Simulation summary

r2SCAN meta-GGA run on GeNb2O6 (space group Cc), for T = 300 K finished: 3rd-order/2nd-order force ratio in percent for thermal displacements with classical statistics = 14, % of heat-carrying phonon scattering from 4ph processes = 4, coherence contribution to lattice thermal conductivity in percent = 12
r2SCAN meta-GGA run on copper trifluoride (CuF3) (space group R-3c), for T = 600 K finished: 3rd-order/2nd-order force ratio in percent for thermal displacements with classical statistics = 27, % of heat-carrying phonon scattering from 4ph processes = 12, coherence contribution to lattice thermal conductivity in percent = 8
r2SCAN+rVV10 run on AlGeSe3 (space group P-31m), at 600 K finished: 3rd-order/2nd-order force ratio in percent for thermal displacements with classical statistics = 23, % of heat-carrying phonon scattering from 4ph processes = 6, coherence contribution to lattice thermal conductivity in percent = 7
r2SCAN+rVV10 run on Sr2CaSnSe4 (space group P2/m), at 300 K finished: 3rd-order/2nd-order force ratio in percent for thermal displacements with classical statistics = 20, % of heat-carrying phonon scattering from 4ph processes = 16, coherence contribution to lattice thermal conductivity in percent = 12
r2SCAN+rVV10 run on AgIn5Se8 (space group P-42m), for T = 600 K finished: 3rd-order/2nd-order force ratio in percent for thermal displacements with classical statistics = 29, % of heat-carrying phonon scattering from 4ph processes = 35, coherence contribution to lattice thermal conductivity in percent = 19
r2SCAN+U run on Ba3FeSbO7 (space group I4mm), for T = 600 K finished: 3rd-order/2nd-order force ratio in percent for thermal displacements with classical statistics = 23, % of heat-carrying phonon scattering from 4ph processes = 13, coherence contribution to lattice thermal conductivity in percent = 18
r2SCAN meta-GGA run on ordered Sn0.5Ge0.5O2 (space group Cmmm), for T = 300 K finished: 3rd-order/2nd-order force ratio in percent for thermal displacements with classical statistics = 12, % of heat-carrying phonon scattering from 4ph processes = 4, coherence contribution to lattice thermal conductivity in percent = 1
r2SCAN meta-GGA run on ordered Cd0.25Zn0.75O (space group P3m1), for T = 300 K finished: 3rd-order/2nd-order force ratio in percent for thermal displacements with classical statistics = 22, % of heat-carrying phonon scattering from 4ph processes = 15, coherence contribution to lattice thermal conductivity in percent = 1
r2SCAN meta-GGA run on GdBi2O4Br (space group P4/mmm), at 600 K finished: 3rd-order/2nd-order force ratio in percent for thermal displacements with classical statistics = 22, % of heat-carrying phonon scattering from 4ph processes = 17, coherence contribution to lattice thermal conductivity in percent = 10
r2SCAN meta-GGA run on α-BP3N6, for T = 300 K finished: 3rd-order/2nd-order force ratio in percent for thermal displacements with classical statistics = 10, % of heat-carrying phonon scattering from 4ph processes = 2, coherence contribution to lattice thermal conductivity in percent = 1
r2SCAN meta-GGA run on TiSnGeO6 (space group P-31c), for T = 600 K finished: 3rd-order/2nd-order force ratio in percent for thermal displacements with classical statistics = 18, % of heat-carrying phonon scattering from 4ph processes = 5, coherence contribution to lattice thermal conductivity in percent = 12
r2SCAN meta-GGA run on Sr2GeO4 (space group P21/c), at 600 K finished: 3rd-order/2nd-order force ratio in percent for thermal displacements with classical statistics = 24, % of heat-carrying phonon scattering from 4ph processes = 17, coherence contribution to lattice thermal conductivity in percent = 46
r2SCAN meta-GGA run on half-Heusler LuPtSb, for T = 600 K finished: 3rd-order/2nd-order force ratio in percent for thermal displacements with classical statistics = 22, % of heat-carrying phonon scattering from 4ph processes = 13, coherence contribution to lattice thermal conductivity in percent = 2
r2SCAN+U run on BaNiMo2O8 (space group R-3), for T = 300 K finished: 3rd-order/2nd-order force ratio in percent for thermal displacements with classical statistics = 15, % of heat-carrying phonon scattering from 4ph processes = 13, coherence contribution to lattice thermal conductivity in percent = 18
r2SCAN+rVV10 run on Ba3TlBr (space group P21/m), at 300 K finished: 3rd-order/2nd-order force ratio in percent for thermal displacements with classical statistics = 27, % of heat-carrying phonon scattering from 4ph processes = 7, coherence contribution to lattice thermal conductivity in percent = 18
r2SCAN+rVV10 run on Td-tungsten(IV) telluride, for T = 300 K finished: 3rd-order/2nd-order force ratio in percent for thermal displacements with classical statistics = 15, % of heat-carrying phonon scattering from 4ph processes = 2, coherence contribution to lattice thermal conductivity in percent = 0.00